Computed values

Task: estimate the DFT-r2SCAN result for the (10-11) surface of RuAl2 in P6222.
Answer: surface energy 2.29 J/m2

Q: What does DFT-r2SCAN give for La2ZnO4 in Cmce?
A: The ΔHf is -3.05 eV atom⁻¹.

Task: estimate the DFT-r2SCAN result for Pt5Al3 in Cmmm.
Answer: ρ_calc 15.07 g/cm³, E_compound − E_competing phases 6 meV atom⁻¹, E_coh 5.85 eV atom⁻¹ and electronic density of states at the Fermi level N(EF) 0.29 per eV per atom
In experiments on Pt5Al3 (Pbam), the density is 15.342 g/cm³ (X-ray).

Task: estimate the r2SCAN+rVV10 result for Cs2AuH2 in P4/mnc.
Answer: computed Eg 0.00 eV